B4Sb3As in #215
functional: PBEsol
lattice thermal conductivity (κ_xx + κ_yy + κ_zz)/3 at 300 K: 189.1 W/mK
isotopically pure lattice thermal conductivity κ_pure at 300 K, averaged over x, y and z: 262.2 W/mK

ScAlN2 in Pmc21, +0.75% uniaxial strain along [010]
functional: PET-MAD-S 1.6 (machine-learned potential)
remark: doubtful: it relaxed to a cell whose proportions differ from the given one's by over 8%
lattice thermal conductivity (κ_xx + κ_yy + κ_zz)/3 at 300 K: 49.46 W/mK
isotopically pure lattice thermal conductivity κ_pure at 300 K, averaged over x, y and z: 49.48 W/mK

zinc-blende BeO
functional: PBEsol
lattice thermal conductivity (κ_xx + κ_yy + κ_zz)/3 at 300 K: 423.8 W/mK
isotopically pure lattice thermal conductivity κ_pure at 300 K, averaged over x, y and z: 434.8 W/mK
observed: BeO (P63mc): thermal conductivity 272 W/(m K) (ceramic, 300 K, 2% porosity)

rutile SnO2, +1.2% axial strain in the [100] direction
functional: PET-OMat-S+D3(BJ) (machine-learned potential)
lattice thermal conductivity (κ_xx + κ_yy + κ_zz)/3 at 300 K: 34.88 W/mK
lattice thermal conductivity perpendicular to the c axis at 300 K: 29.41 W/mK
lattice thermal conductivity κ_L along c at 300 K: 45.84 W/mK
isotopically pure lattice thermal conductivity κ_pure at 300 K, averaged over x, y and z: 36.67 W/mK
observed: unstrained SnO2 (P42/mnm): thermal conductivity 0.302 W/(cm K) (ceramic, 310.5 K, 98 wt% SnO2, bulk density 6.56 g/cm3); unstrained SnO2 (rutile, P42/mnm): thermal conductivity 55 W/(m K) (in the basal plane); unstrained SnO2 (tetragonal, P42/mnm): thermal conductivity 51.4 W/(m K) (single crystal, along c, 298 K, laser flash)

ordered Mg0.875Zn0.125O in #166
functional: r2SCAN
lattice thermal conductivity (κ_xx + κ_yy + κ_zz)/3 at 300 K: 18.34 W/mK
lattice thermal conductivity perpendicular to the c axis at 300 K: 21.80 W/mK
lattice thermal conductivity κ_L along c at 300 K: 11.42 W/mK
isotopically pure lattice thermal conductivity κ_pure at 300 K, averaged over x, y and z: 19.59 W/mK

rhombohedral LaGaO3 in R-3c
functional: PET-OMat-S (machine-learned potential)
lattice thermal conductivity (κ_xx + κ_yy + κ_zz)/3 at 300 K: 2.961 W/mK
lattice thermal conductivity perpendicular to the c axis at 300 K: 2.947 W/mK
lattice thermal conductivity κ_L along c at 300 K: 2.988 W/mK
isotopically pure lattice thermal conductivity κ_pure at 300 K, averaged over x, y and z: 2.965 W/mK

ordered CdS0.25Se0.75 in #156
functional: PET-OMAD-S (machine-learned potential)
lattice thermal conductivity (κ_xx + κ_yy + κ_zz)/3 at 300 K: 6.379 W/mK
lattice thermal conductivity perpendicular to the c axis at 300 K: 6.429 W/mK
lattice thermal conductivity κ_L along c at 300 K: 6.278 W/mK
isotopically pure lattice thermal conductivity κ_pure at 300 K, averaged over x, y and z: 6.529 W/mK

tetragonal BaO2, -3% axial strain in the [100] direction
functional: PET-MAD-S 1.6 (machine-learned potential)
lattice thermal conductivity (κ_xx + κ_yy + κ_zz)/3 at 300 K: 6.868 W/mK
lattice thermal conductivity perpendicular to the c axis at 300 K: 7.240 W/mK
lattice thermal conductivity κ_L along c at 300 K: 6.123 W/mK
isotopically pure lattice thermal conductivity κ_pure at 300 K, averaged over x, y and z: 6.896 W/mK